Ti4Mo4C5 (Cm) (+2% biaxial strain in the (010) plane) was studied in PBE, where its longest distance from C to its first shell of neighbours equals 2.214 Å and its strain normal to the (010) plane equals -1.214 %.

orthorhombic Ti2NbCN2 (No. 38) (+0.5% (100) biaxial strain) was studied in r2SCAN, where its longest distance from C to its first shell of neighbours equals 2.190 Å and its strain normal to the (100) plane equals -0.178 %.

Within rev-vdW-DF2, SiCN2H5BrCl2 (Pmm2) (at 0.5 GPa) is found to have a longest distance from C to its first shell of neighbours of 1.091 Å and a change in volume of -2.349 %.

Within PBE, orthorhombic SnSi2CGe2 (No. 44) is found to have a longest distance from C to its first shell of neighbours of 1.893 Å.

orthorhombic GeSiCSn (No. 25) (P = 16 GPa) was studied in r2SCAN, where its longest distance from C to its first shell of neighbours equals 1.847 Å and its change in volume equals -11.64 %.

Si4C (Cm) (-0.5% biaxial strain in the (0001) plane) was studied in r2SCAN, where its longest distance from C to its first shell of neighbours equals 2.106 Å.

Co3C (Pnma) (-3.6% uniaxial strain along [100]) was studied in PBEsol, where its longest distance from C to its first shell of neighbours equals 1.962 Å and its mean transverse strain equals 1.275 %.

Within PBEsol, monoclinic Nb3CN2 (No. 12) (-1.5% (001) biaxial strain) is found to have a longest distance from C to its first shell of neighbours of 2.188 Å and a strain normal to the (001) plane of 1.269 %.

Within r2SCAN, orthorhombic ordered TaW0.5Mo0.5C2 (No. 38) is found to have a longest distance from C to its first shell of neighbours of 2.288 Å.

Within PBEsol, monoclinic Ta4Ti3C7 (No. 8) (-2% (001) biaxial strain) is found to have a longest distance from C to its first shell of neighbours of 2.222 Å and a strain normal to the (001) plane of 1.227 %.

orthorhombic Li4C2PN3 (No. 38) (uniaxial [001] strain of -1.2%) was studied in PBEsol, where its longest distance from C to its first shell of neighbours equals 1.244 Å and its mean transverse strain equals 0.548 %.

Within r2SCAN, GeC3O8 (C2) (+1% uniaxial strain along [100]) is found to have a longest distance from C to its first shell of neighbours of 1.468 Å and a mean transverse strain of -0.246 %.

monoclinic HfZr4C2N3 (No. 8) (-2.4% (001) biaxial strain) was studied in PBE, where its longest distance from C to its first shell of neighbours equals 2.334 Å and its strain normal to the (001) plane equals 1.335 %.

monoclinic HfZrCN (No. 8) (uniaxial [100] strain of -1.6%) was studied in LDA, where its longest distance from C to its first shell of neighbours equals 2.282 Å and its mean transverse strain equals 0.389 %.

Within PBEsol, Nb3VC2N2 (Cm) (+2% uniaxial strain along [001]) is found to have a longest distance from C to its first shell of neighbours of 2.372 Å and a mean transverse strain of -0.578 %.

Within r2SCAN, orthorhombic PbSi4CGe4 (No. 44) (+3% (001) biaxial strain) is found to have a longest distance from C to its first shell of neighbours of 2.114 Å and a strain normal to the (001) plane of -2.619 %.

orthorhombic SiC (No. 38) (+2% (001) biaxial strain) was studied in PBEsol, where its longest distance from C to its first shell of neighbours equals 1.906 Å and its strain normal to the (001) plane equals -1.281 %.

Within PBE, orthorhombic HfZrNb3CN4 (No. 44) (-3% (001) biaxial strain) is found to have a longest distance from C to its first shell of neighbours of 2.262 Å and a strain normal to the (001) plane of 3.285 %.

Within PBEsol, KLaC2O6 (Cm) (+1.5% biaxial strain in the (001) plane) is found to have a longest distance from C to its first shell of neighbours of 1.321 Å and a strain normal to the (001) plane of -1.333 %.

Si5C7 (Amm2) (at 0.5 GPa) was studied in rev-vdW-DF2, where its longest distance from C to its first shell of neighbours equals 1.759 Å and its change in volume equals -1.873 %.

Within PBEsol, orthorhombic YRe2SiC (No. 63) (uniaxial [100] strain of +1.5%) is found to have a longest distance from C to its first shell of neighbours of 1.929 Å and a mean transverse strain of -0.454 %.

Within PBEsol, TaWTi6C8 (P2/m) (-0.75% uniaxial strain along [010]) is found to have a longest distance from C to its first shell of neighbours of 2.187 Å and a mean transverse strain of 0.163 %.

monoclinic V3Hf2Ta3C8 (No. 6) (+3% (100) biaxial strain) was studied in PBE, where its longest distance from C to its first shell of neighbours equals 2.470 Å and its strain normal to the (100) plane equals -1.340 %.

monoclinic ordered Ta0.2Nb0.8C (No. 12) (uniaxial [010] strain of +3%) was studied in PBEsol, where its longest distance from C to its first shell of neighbours equals 2.253 Å and its mean transverse strain equals -0.731 %.

orthorhombic BC2N (No. 25) was studied in PBE, where its longest distance from C to its first shell of neighbours equals 1.590 Å.

orthorhombic Sn2CO6 (No. 21) (P = 6 GPa) was studied in PBE, where its longest distance from C to its first shell of neighbours equals 1.384 Å and its change in volume equals -11.72 %.

monoclinic Ta2TiC3 (No. 12) (uniaxial [100] strain of -1.5%) was studied in PBEsol, where its longest distance from C to its first shell of neighbours equals 2.229 Å and its mean transverse strain equals 0.291 %.

Within PBE, monoclinic SnSi5C6 (No. 8) (uniaxial [001] strain of +1.5%) is found to have a longest distance from C to its first shell of neighbours of 2.165 Å and a mean transverse strain of -0.139 %.

monoclinic Zr6Al2CO (No. 12) (-1.2% (001) biaxial strain) was studied in PBEsol, where its longest distance from C to its first shell of neighbours equals 2.287 Å and its strain normal to the (001) plane equals 0.828 %.

Within PBEsol, orthorhombic Ti5Mo2C3N4 (No. 44) (-1.5% (100) biaxial strain) is found to have a longest distance from C to its first shell of neighbours of 2.187 Å and a strain normal to the (100) plane of 0.964 %.

monoclinic TaNb2CN2 (No. 12) (P = 12 GPa) was studied in PBE, where its longest distance from C to its first shell of neighbours equals 2.182 Å and its change in volume equals -3.543 %.

Within r2SCAN, monoclinic Ge3Si8C (No. 8) (uniaxial [100] strain of -3%) is found to have a longest distance from C to its first shell of neighbours of 2.137 Å and a mean transverse strain of 0.740 %.